Relaxed structures from a DFT study of these cases:
- an S vacancy with added NH near the interface of amorphous HfO2 on monolayer WS2
- an S vacancy near the interface of amorphous HfO2 on monolayer WS2

They can include metastable forms and reference structures, such as a clean host or a free molecule. Learned potentials proposed many of the starting structures, and made any amorphous part.

A periodic cell (H9Hf46NO96S31W16, charge -2), relaxed in r2SCAN+rVV10:
199
Lattice="12.6808 0 0 0 10.9819 0 0 0 19.6542" pbc="T T T"
S 4.507 1.366 1.313
S 7.684 1.349 1.464
S 1.361 1.351 1.504
S 10.885 1.366 1.524
S 2.941 4.104 1.522
S 6.091 4.101 1.481
S 9.295 4.089 1.496
S 12.466 4.097 1.508
S 10.876 6.835 1.488
S 1.369 6.852 1.506
S 4.501 6.873 1.526
S 7.685 6.852 1.486
S 2.945 9.616 1.494
S 6.111 9.609 1.507
S 9.296 9.61 1.509
S 12.471 9.601 1.489
W 3.024 0.498 3.026
W 6.021 0.501 3.009
W 4.528 3.091 3.021
W 7.685 3.183 3.034
W 9.27 5.928 3.045
W 10.888 8.672 3.042
W 12.464 0.43 3.074
W 9.27 0.451 3.052
W 1.365 3.179 3.08
W 10.873 3.197 3.082
W 2.949 5.935 3.083
W 6.1 5.935 3.052
W 12.467 5.932 3.064
W 1.368 8.685 3.06
W 4.527 8.703 3.07
W 7.69 8.683 3.053
N 4.529 1.361 4.063
S 1.402 1.336 4.618
S 7.633 1.353 4.59
S 10.848 1.351 4.642
S 2.994 4.058 4.634
S 6.085 4.064 4.598
S 9.256 4.104 4.621
S 12.465 4.115 4.639
S 7.687 6.849 4.614
S 10.853 6.84 4.6
S 1.372 6.854 4.641
S 4.542 6.861 4.629
S 9.283 9.581 4.585
S 12.469 9.574 4.61
S 2.962 9.654 4.624
S 6.099 9.659 4.62
H 8.998 10.26 6.674
H 11.381 7.37 6.889
H 7.453 2.528 7.119
O 2.477 1.957 7.233
O 12.205 2.55 7.289
O 11.949 10.608 7.29
H 6.298 5.451 7.361
O 12.205 7.475 7.383
O 9.204 10.868 7.394
O 3.58 6.724 7.539
Hf 10.826 1.233 7.602
O 1.571 4.764 7.6
O 6.63 6.336 7.577
H 8.566 2.689 7.66
O 5.176 3.976 7.678
O 4.282 9.733 7.866
O 1.879 9.685 8.018
O 9.494 2.816 8.089
Hf 3.53 4.871 8.22
Hf 3.008 0.416 8.321
O 5.026 1.039 8.293
Hf 1.117 2.842 8.347
O 11.092 5.014 8.421
O 7.544 9.014 8.458
Hf 12.605 9.248 8.457
Hf 6.241 2.613 8.588
Hf 0.139 5.83 8.611
Hf 3.256 8.188 8.738
Hf 5.945 10.203 8.887
Hf 7.186 7.099 9.246
O 1.31 7.481 9.169
O 7.433 0.684 9.282
O 1.044 1.11 9.329
O 9.062 6.385 9.417
O 10.658 8.795 9.402
Hf 9.096 10.091 9.403
O 10.572 0.633 9.51
O 3.05 3.256 9.535
O 7.455 4.27 9.495
Hf 9.591 4.337 9.552
O 5.28 8.076 9.639
O 0.744 4.261 10.028
O 3.576 5.703 10.088
O 3.13 0.118 10.338
O 0.422 9.681 10.412
O 12.147 6.537 10.475
O 5.873 2.542 10.604
O 11.16 3.181 10.583
O 8.406 8.541 10.835
O 5.751 10.571 10.819
Hf 10.162 7.316 10.932
O 3.062 8.263 10.909
O 6.532 6.209 11.042
O 8.562 2.668 11.095
Hf 1.141 0.5 11.224
Hf 0.86 7.899 11.243
Hf 10.301 1.573 11.329
Hf 2.762 4.069 11.343
O 8.868 10.933 11.317
Hf 7.078 1.093 11.401
O 10.217 5.312 11.403
Hf 4.63 6.853 11.402
Hf 6.828 4.159 11.498
Hf 12.147 4.689 11.654
Hf 4.007 10.11 11.86
O 1.459 5.583 11.996
O 1.754 2.329 12.078
O 11.583 8.252 12.139
O 12.032 0.774 12.249
O 4.804 4.519 12.162
O 5.3 8.566 12.481
O 2.051 10.258 12.541
Hf 8.228 9.318 12.75
O 8.14 4.711 13.036
O 9.236 7.404 12.988
O 4.479 0.541 13.114
O 6.786 2.477 13.057
O 1.446 7.929 13.117
O 7.125 10.917 13.178
O 9.798 1.709 13.325
O 3.731 6.636 13.277
O 12.287 3.615 13.385
O 9.918 9.848 13.538
O 2.748 4.071 13.626
O 12.162 6.186 13.709
Hf 1.758 6.112 14.043
Hf 1.311 2.629 14.14
Hf 11.017 7.968 14.064
Hf 11.154 0.379 14.167
O 5.999 6.025 14.212
Hf 8.504 3.042 14.259
Hf 5.865 0.912 14.437
Hf 4.598 4.546 14.411
Hf 8.041 6.305 14.4
Hf 5.065 7.857 14.373
O 7.214 8.357 14.434
Hf 1.582 9.485 14.434
O 12.22 9.6 14.584
O 1.691 0.577 14.69
O 3.535 9.121 14.876
O 4.764 2.566 15.086
Hf 11.537 4.808 15.209
O 9.983 6.216 15.157
O 0.915 4.579 15.337
O 12.423 1.797 15.359
O 1.357 7.556 15.45
O 7.517 1.812 15.529
O 10.157 3.303 15.473
O 7.806 4.553 15.511
O 3.361 5.754 15.544
O 5.712 10.272 15.637
O 10.162 0.567 15.841
O 9.902 8.746 15.91
O 2.262 2.635 16.104
O 5.234 7.808 16.41
O 11.97 6.554 16.488
O 7.843 6.948 16.497
O 5.291 4.534 16.59
Hf 7.087 8.914 16.627
Hf 1.282 0.762 16.735
O 1.629 9.708 16.691
Hf 3.887 9.537 16.881
Hf 11.211 2.118 17.053
Hf 4.237 2.52 17.063
Hf 10.15 7.145 17.138
O 11.819 4.105 17.183
O 8.069 10.555 17.186
O 3.349 0.571 17.279
Hf 1.228 4.019 17.307
Hf 7.199 5.088 17.335
Hf 0.814 7.752 17.306
O 12.063 0.16 17.422
Hf 10.248 10.213 17.39
Hf 7.749 1.588 17.494
Hf 3.803 6.012 17.479
O 3.054 7.939 17.831
O 5.798 1.6 17.858
O 1.621 5.946 17.897
O 0.556 2.248 18.023
O 11.578 8.506 17.963
O 7.832 3.459 18.148
O 3.253 4.022 18.06
O 5.639 9.505 18.147
O 9.742 1.303 18.212
O 9.164 5.678 18.241
O 8.915 8.532 18.275
O 5.677 6.073 18.529
H 5.826 10.375 18.531
H 9.532 4.912 18.697
H 5.837 6.761 19.185
H 8.791 8.392 19.22

A periodic cell (H9Hf46NO96S31W16), relaxed in r2SCAN+rVV10:
199
Lattice="12.6808 0 0 0 10.9819 0 0 0 19.6542" pbc="T T T"
S 2.429 1.536 1.42
S 8.72 1.528 1.535
S 11.948 1.52 1.541
S 10.339 4.249 1.53
S 0.855 4.255 1.538
S 2.428 7.02 1.547
S 8.718 7.012 1.535
S 11.933 6.998 1.499
S 0.857 9.794 1.508
S 10.338 9.776 1.51
S 5.561 1.537 1.577
S 3.989 4.281 1.596
S 7.14 4.277 1.566
S 5.553 7.051 1.612
S 4.012 9.796 1.56
S 7.145 9.782 1.573
W 11.945 8.85 3.044
W 7.153 0.62 3.133
W 10.331 0.614 3.075
W 0.918 0.657 3.087
W 3.916 0.669 3.109
W 2.41 3.269 3.108
W 5.574 3.361 3.147
W 8.745 3.36 3.099
W 11.931 3.355 3.098
W 0.839 6.096 3.089
W 7.154 6.109 3.133
W 10.33 6.098 3.068
W 8.747 8.849 3.089
W 2.416 8.86 3.094
W 3.98 6.112 3.154
W 5.575 8.877 3.151
N 2.406 1.532 4.189
S 11.936 1.509 4.649
S 11.909 7.019 4.6
S 10.369 9.742 4.594
S 0.846 9.788 4.627
S 5.533 1.526 4.701
S 8.761 1.536 4.669
S 0.839 4.245 4.664
S 3.965 4.245 4.714
S 7.177 4.276 4.69
S 10.342 4.28 4.654
S 2.385 7.036 4.683
S 5.576 7.032 4.712
S 8.767 7.024 4.659
S 3.953 9.816 4.688
S 7.184 9.771 4.698
H 2.724 1.736 6.064
H 9.656 10.06 6.693
H 12.011 7.398 6.894
O 2.966 1.865 7.019
H 9.663 3.386 7.153
O 12.546 10.637 7.295
H 6.986 5.401 7.382
O 0.151 7.475 7.398
O 9.78 10.739 7.366
Hf 11.35 1.166 7.525
O 12.677 2.574 7.454
O 2.238 4.691 7.616
O 7.363 6.279 7.552
O 4.286 6.613 7.565
O 5.987 3.836 7.745
O 9.596 2.799 7.926
O 4.953 9.752 7.871
O 2.573 9.724 7.992
Hf 4.264 4.729 8.183
Hf 3.76 0.443 8.34
O 5.79 1.061 8.257
Hf 1.647 2.846 8.436
O 11.704 4.954 8.398
Hf 0.628 9.257 8.418
O 8.208 8.941 8.498
Hf 0.775 5.807 8.576
Hf 7.238 2.569 8.652
Hf 3.926 8.152 8.674
Hf 6.639 10.183 8.862
O 1.973 7.46 9.094
O 8.137 0.659 9.244
O 1.753 1.06 9.29
Hf 7.845 7.01 9.266
O 11.104 0.703 9.43
O 3.65 3.09 9.429
O 9.76 6.382 9.434
O 11.358 8.811 9.417
Hf 9.756 10.02 9.413
O 8.112 4.365 9.557
Hf 10.253 4.36 9.627
O 5.931 8.005 9.595
O 1.331 4.205 9.978
O 4.305 5.511 10.072
O 3.837 0.082 10.311
O 0.156 6.497 10.449
O 1.1 9.648 10.369
O 6.588 2.509 10.518
O 11.798 3.163 10.59
O 3.718 8.198 10.822
O 6.458 10.526 10.794
O 9.098 8.503 10.858
O 9.217 2.629 11.01
Hf 10.857 7.314 10.952
O 7.172 6.193 11.1
Hf 1.822 0.449 11.204
Hf 1.537 7.872 11.201
Hf 10.968 1.537 11.323
Hf 3.505 3.95 11.346
Hf 5.26 6.828 11.349
O 9.528 10.9 11.313
Hf 7.756 1.045 11.433
O 10.896 5.298 11.402
Hf 7.478 4.139 11.55
Hf 0.153 4.654 11.679
Hf 4.707 10.083 11.859
O 2.445 2.256 12.048
O 2.174 5.445 11.957
O 12.288 8.217 12.137
O 0.019 0.713 12.197
O 5.478 4.353 12.177
O 5.93 8.517 12.465
O 2.738 10.189 12.495
Hf 8.91 9.262 12.773
O 7.472 2.428 13.03
O 8.837 4.65 13.031
O 9.932 7.357 12.997
O 5.192 0.531 13.062
O 2.143 7.849 13.065
O 4.407 6.547 13.217
O 7.805 10.863 13.192
O 10.461 1.664 13.3
O 0.286 3.526 13.364
O 10.608 9.792 13.529
O 3.437 3.984 13.617
O 0.153 6.094 13.636
Hf 2.449 6.035 14.009
Hf 1.996 2.557 14.137
Hf 11.711 7.906 14.077
Hf 11.833 0.329 14.157
O 6.676 5.928 14.19
Hf 9.184 2.991 14.282
Hf 5.28 4.453 14.432
Hf 8.716 6.251 14.402
Hf 5.724 7.753 14.352
O 7.863 8.287 14.413
Hf 2.27 9.412 14.402
Hf 6.544 0.844 14.462
O 0.228 9.552 14.562
O 2.375 0.51 14.66
O 4.228 9.068 14.844
O 5.439 2.48 15.105
O 10.654 6.136 15.141
Hf 12.217 4.742 15.185
O 0.423 1.731 15.348
O 1.596 4.517 15.314
O 2.045 7.492 15.4
O 8.183 1.752 15.526
O 10.839 3.236 15.461
O 8.472 4.497 15.512
O 4.053 5.713 15.508
O 6.377 10.236 15.67
O 10.84 0.506 15.825
O 10.585 8.678 15.893
O 2.933 2.568 16.095
O 12.646 6.529 16.398
O 5.904 7.746 16.383
O 8.516 6.892 16.49
O 5.954 4.467 16.586
Hf 7.75 8.849 16.637
Hf 1.953 0.693 16.716
O 2.313 9.64 16.651
Hf 4.563 9.472 16.867
Hf 11.888 2.056 17.051
Hf 4.904 2.444 17.085
Hf 10.831 7.082 17.122
O 12.489 4.061 17.163
O 8.744 10.49 17.167
O 4.017 0.504 17.284
Hf 1.894 3.955 17.294
Hf 7.868 5.031 17.342
Hf 1.492 7.697 17.266
O 0.061 0.089 17.403
Hf 10.926 10.15 17.387
Hf 8.422 1.522 17.498
Hf 4.466 5.946 17.464
O 3.726 7.874 17.811
O 6.476 1.55 17.887
O 2.28 5.89 17.863
O 12.266 8.43 17.946
O 1.214 2.183 18.005
O 8.525 3.4 18.132
O 3.908 3.958 18.058
O 10.422 1.229 18.207
O 9.827 5.638 18.246
O 6.312 9.394 18.168
O 9.608 8.483 18.278
O 6.324 6 18.533
H 6.505 10.241 18.596
H 10.202 4.873 18.701
H 6.45 6.687 19.201
H 9.482 8.268 19.21

A periodic cell (H9Hf46NO96S31W16, charge +1, net moment 1 μB), relaxed in r2SCAN+rVV10:
199
Lattice="12.6808 0 0 0 10.9819 0 0 0 19.6542" pbc="T T T"
S 4.322 1.471 1.287
S 1.147 1.463 1.482
S 7.502 1.469 1.478
S 10.672 1.483 1.532
S 2.735 4.212 1.481
S 5.917 4.207 1.466
S 9.1 4.205 1.506
S 12.245 4.211 1.488
S 1.16 6.957 1.472
S 4.319 6.959 1.48
S 7.502 6.959 1.477
S 10.671 6.951 1.476
S 2.75 9.709 1.454
S 5.913 9.72 1.492
S 9.084 9.737 1.5
S 12.26 9.72 1.464
W 2.819 0.593 2.986
W 5.834 0.604 3.002
W 4.329 3.213 2.99
W 1.157 3.303 3.045
W 7.493 3.299 3.04
W 2.748 6.041 3.039
W 5.91 6.039 3.03
W 9.078 6.047 3.047
W 12.263 6.046 3.046
W 1.171 8.793 3.022
W 4.328 8.792 3.033
W 7.483 8.791 3.037
W 10.684 8.788 3.025
W 12.259 0.541 3.059
W 9.068 0.568 3.066
W 10.677 3.312 3.087
N 4.319 1.473 3.993
S 1.202 1.455 4.568
S 7.43 1.475 4.606
S 10.66 1.462 4.643
S 2.784 4.181 4.587
S 5.881 4.183 4.578
S 9.065 4.226 4.627
S 12.275 4.234 4.629
S 1.179 6.965 4.6
S 4.336 6.959 4.596
S 7.483 6.964 4.6
S 10.665 6.963 4.594
S 2.766 9.745 4.578
S 5.887 9.749 4.594
S 9.078 9.681 4.57
S 12.274 9.677 4.584
H 2.36 2.006 6.29
H 8.99 10.101 6.708
H 11.279 7.44 6.966
O 2.573 2.113 7.229
H 9.043 3.401 7.176
O 11.943 10.668 7.279
O 12.124 2.545 7.387
H 6.324 5.403 7.437
O 12.155 7.513 7.367
O 9.193 10.759 7.383
Hf 10.742 1.19 7.562
O 6.738 6.273 7.569
O 3.658 6.594 7.649
O 1.601 4.727 7.654
O 5.35 3.848 7.813
O 8.987 2.796 7.936
O 4.328 9.784 7.881
O 1.947 9.781 8.001
O 5.184 1.071 8.299
Hf 3.624 4.708 8.291
Hf 3.154 0.476 8.415
O 11.057 4.961 8.367
Hf 12.674 9.285 8.423
Hf 0.998 2.903 8.518
O 7.6 8.95 8.501
Hf 0.119 5.846 8.576
Hf 6.627 2.576 8.687
Hf 3.284 8.192 8.667
Hf 6.021 10.178 8.89
O 1.319 7.516 9.07
O 7.526 0.656 9.27
O 1.138 1.087 9.305
Hf 7.24 7.008 9.278
O 9.154 6.407 9.443
O 10.746 8.829 9.427
Hf 9.138 10.035 9.43
O 10.506 0.707 9.46
O 2.986 3.136 9.574
O 7.51 4.381 9.576
Hf 9.642 4.377 9.642
O 5.329 8.051 9.593
O 0.609 4.274 9.954
O 3.74 5.496 10.175
O 3.227 0.135 10.364
O 0.471 9.696 10.374
O 5.983 2.519 10.548
O 12.222 6.537 10.468
O 11.174 3.171 10.608
O 3.09 8.245 10.788
O 5.83 10.54 10.82
O 8.48 8.516 10.872
O 8.6 2.638 11.03
Hf 10.245 7.332 10.97
O 6.541 6.197 11.114
Hf 1.202 0.486 11.23
Hf 0.907 7.93 11.203
Hf 4.655 6.928 11.325
O 8.917 10.909 11.337
Hf 10.35 1.549 11.351
O 10.284 5.319 11.409
Hf 7.145 1.047 11.459
Hf 2.992 3.951 11.479
Hf 6.889 4.142 11.585
Hf 12.222 4.672 11.709
Hf 4.094 10.143 11.922
O 1.564 5.381 11.996
O 1.836 2.27 12.104
O 12.087 0.733 12.224
O 11.672 8.252 12.155
O 4.926 4.237 12.299
O 5.294 8.558 12.506
O 2.108 10.2 12.506
Hf 8.3 9.269 12.79
O 9.323 7.368 13.014
O 4.579 0.605 13.089
O 6.901 2.418 13.066
O 8.246 4.656 13.059
O 1.541 7.849 13.058
O 3.799 6.529 13.162
O 7.178 10.854 13.208
O 9.852 1.674 13.327
O 12.343 3.534 13.398
O 12.22 6.104 13.636
O 9.993 9.804 13.556
O 2.847 3.982 13.7
Hf 1.853 6.043 14.014
Hf 11.102 7.913 14.093
Hf 11.221 0.335 14.174
Hf 1.38 2.563 14.17
O 6.074 5.922 14.21
Hf 8.586 3 14.315
Hf 8.107 6.263 14.421
Hf 5.081 7.714 14.363
O 7.237 8.291 14.42
Hf 1.653 9.417 14.412
Hf 5.954 0.868 14.488
Hf 4.701 4.434 14.479
O 12.297 9.558 14.585
O 1.762 0.516 14.685
O 3.619 9.084 14.84
O 4.846 2.478 15.171
Hf 11.615 4.753 15.194
O 10.044 6.14 15.156
O 0.996 4.538 15.336
O 12.495 1.736 15.381
O 1.44 7.502 15.399
O 10.236 3.247 15.496
O 7.859 4.507 15.542
O 3.497 5.795 15.495
O 7.58 1.765 15.565
O 5.766 10.273 15.696
O 10.232 0.517 15.847
O 9.97 8.686 15.908
O 2.322 2.57 16.131
O 12.041 6.551 16.389
O 5.297 7.769 16.384
O 7.907 6.909 16.505
O 5.344 4.484 16.633
Hf 7.143 8.871 16.611
Hf 1.334 0.698 16.74
O 1.699 9.647 16.657
Hf 3.955 9.488 16.863
Hf 11.276 2.074 17.07
Hf 4.288 2.433 17.135
Hf 10.226 7.084 17.131
O 11.884 4.081 17.183
O 8.135 10.499 17.201
O 3.396 0.505 17.323
Hf 1.286 3.967 17.312
Hf 0.885 7.708 17.267
O 12.126 0.102 17.443
Hf 7.25 5.053 17.36
Hf 10.313 10.156 17.39
Hf 7.803 1.535 17.535
Hf 3.862 5.97 17.472
O 3.123 7.896 17.823
O 5.858 1.536 17.94
O 1.679 5.905 17.872
O 0.6 2.2 18.035
O 11.666 8.428 17.962
O 3.306 3.979 18.078
O 9.801 1.258 18.228
O 7.87 3.418 18.179
O 5.713 9.399 18.161
O 9.226 5.634 18.253
O 9.023 8.481 18.29
O 5.722 6.099 18.541
H 5.908 10.268 18.547
H 9.604 4.839 18.647
H 5.886 6.938 18.99
H 8.904 8.284 19.224

A periodic cell (H9Hf46NO96S31W16, charge +2), relaxed in r2SCAN+rVV10:
199
Lattice="12.6808 0 0 0 10.9819 0 0 0 19.6542" pbc="T T T"
S 4.133 1.511 1.262
S 2.549 9.744 1.443
S 0.943 1.509 1.476
S 7.316 1.521 1.492
S 10.47 1.535 1.545
S 2.532 4.246 1.466
S 5.733 4.247 1.467
S 8.903 4.258 1.519
S 12.037 4.256 1.488
S 0.956 6.994 1.462
S 4.134 6.985 1.461
S 7.318 7.003 1.486
S 10.47 6.998 1.485
S 5.715 9.76 1.488
S 8.877 9.788 1.506
S 12.052 9.766 1.459
W 2.617 0.634 2.971
W 5.637 0.645 2.998
W 0.953 3.345 3.038
W 4.132 3.255 2.976
W 2.549 6.075 3.018
W 5.72 6.077 3.025
W 12.062 6.091 3.044
W 0.969 8.833 3.006
W 4.128 8.82 3.016
W 7.279 8.834 3.037
W 10.479 8.838 3.028
W 8.874 0.618 3.077
W 12.066 0.591 3.055
W 7.303 3.348 3.053
W 10.478 3.362 3.096
W 8.886 6.095 3.062
N 4.118 1.514 3.944
S 1.007 1.502 4.564
S 7.236 1.519 4.609
S 10.478 1.51 4.649
S 2.579 4.224 4.563
S 5.679 4.228 4.571
S 8.873 4.276 4.643
S 12.082 4.282 4.63
S 0.987 7.006 4.58
S 4.133 6.991 4.578
S 7.282 7.009 4.601
S 10.477 7.016 4.606
S 8.873 9.729 4.573
S 12.077 9.723 4.574
S 2.566 9.778 4.553
S 5.679 9.783 4.58
H 2.433 1.969 6.248
H 9.003 10.081 6.736
H 11.26 7.421 7.071
O 2.617 2.075 7.19
H 9.11 3.393 7.192
O 12.012 10.661 7.267
O 12.179 2.531 7.359
O 12.176 7.497 7.369
O 9.268 10.739 7.386
H 6.399 5.385 7.456
Hf 10.802 1.174 7.583
O 1.666 4.718 7.641
O 6.82 6.256 7.561
O 3.723 6.585 7.641
O 5.414 3.837 7.805
O 9.049 2.772 7.937
O 4.389 9.773 7.873
O 2.006 9.77 7.991
O 5.244 1.059 8.295
Hf 3.69 4.7 8.297
Hf 3.213 0.465 8.414
O 11.112 4.947 8.362
Hf 0.05 9.272 8.421
Hf 1.056 2.89 8.497
O 7.662 8.94 8.497
Hf 0.177 5.831 8.577
Hf 6.687 2.561 8.694
Hf 3.342 8.183 8.663
Hf 6.079 10.165 8.896
O 1.373 7.508 9.053
O 7.587 0.642 9.272
O 1.196 1.08 9.297
Hf 7.304 6.997 9.281
O 9.217 6.395 9.446
O 10.806 8.813 9.427
Hf 9.198 10.018 9.441
O 10.578 0.685 9.471
O 3.043 3.116 9.553
O 7.573 4.366 9.577
Hf 9.704 4.364 9.648
O 5.391 8.04 9.59
O 0.661 4.256 9.937
O 3.808 5.474 10.177
O 3.283 0.118 10.362
O 0.529 9.686 10.367
O 12.289 6.522 10.469
O 6.041 2.507 10.552
O 11.233 3.154 10.607
O 3.147 8.226 10.78
O 5.888 10.53 10.823
O 8.54 8.502 10.873
O 8.66 2.624 11.036
Hf 10.308 7.317 10.975
O 6.601 6.184 11.112
Hf 1.258 0.474 11.225
Hf 0.967 7.923 11.2
Hf 4.715 6.917 11.323
O 8.978 10.896 11.344
Hf 10.41 1.537 11.362
O 10.349 5.303 11.41
Hf 7.205 1.035 11.464
Hf 3.061 3.925 11.478
Hf 6.952 4.131 11.589
Hf 12.288 4.652 11.707
Hf 4.152 10.134 11.925
O 1.632 5.348 11.991
O 1.899 2.254 12.1
O 12.148 0.718 12.232
O 11.735 8.241 12.157
O 4.991 4.219 12.304
O 5.349 8.545 12.505
O 2.162 10.184 12.5
Hf 8.364 9.256 12.794
O 9.386 7.355 13.017
O 4.635 0.599 13.09
O 6.963 2.404 13.072
O 8.308 4.645 13.067
O 1.604 7.83 13.052
O 3.863 6.511 13.162
O 7.235 10.837 13.21
O 9.913 1.66 13.337
O 12.405 3.515 13.398
O 12.284 6.086 13.63
O 10.055 9.79 13.567
O 2.914 3.96 13.699
Hf 1.918 6.023 14.008
Hf 11.17 7.897 14.095
Hf 11.284 0.319 14.181
Hf 1.445 2.546 14.17
O 6.138 5.907 14.22
Hf 8.65 2.989 14.32
Hf 8.17 6.25 14.427
Hf 5.141 7.697 14.361
O 7.299 8.279 14.422
Hf 1.717 9.401 14.408
Hf 6.014 0.858 14.486
Hf 4.765 4.415 14.48
O 12.361 9.542 14.592
O 1.827 0.501 14.686
O 3.687 9.077 14.836
O 4.914 2.466 15.184
Hf 11.68 4.738 15.189
O 10.106 6.126 15.16
O 1.06 4.521 15.334
O 12.561 1.721 15.389
O 1.518 7.486 15.394
O 10.3 3.233 15.503
O 3.559 5.772 15.498
O 7.643 1.751 15.567
O 7.925 4.496 15.555
O 5.832 10.268 15.706
O 10.297 0.505 15.86
O 10.035 8.676 15.921
O 2.391 2.557 16.136
O 12.108 6.547 16.372
O 5.36 7.759 16.384
O 7.971 6.906 16.521
Hf 7.205 8.867 16.601
Hf 1.401 0.684 16.741
O 5.407 4.471 16.651
O 1.767 9.633 16.655
Hf 4.018 9.474 16.86
Hf 11.342 2.064 17.072
Hf 4.353 2.418 17.145
Hf 10.296 7.069 17.132
O 11.949 4.073 17.186
O 8.203 10.481 17.227
O 3.46 0.491 17.333
Hf 1.352 3.954 17.309
Hf 0.954 7.694 17.259
Hf 7.307 5.045 17.365
Hf 10.386 10.139 17.396
O 12.193 0.091 17.459
Hf 7.867 1.524 17.531
Hf 3.923 5.954 17.472
O 3.19 7.885 17.831
O 1.743 5.892 17.882
O 5.924 1.516 17.957
O 0.669 2.191 18.043
O 11.749 8.405 17.971
O 3.37 3.964 18.097
O 9.864 1.257 18.241
O 7.916 3.407 18.197
O 5.784 9.385 18.169
O 9.298 5.618 18.265
O 9.128 8.47 18.325
H 5.981 10.269 18.518
H 9.684 4.8 18.598
O 5.774 6.115 18.56
H 5.933 7.007 18.895
H 9.048 8.227 19.252
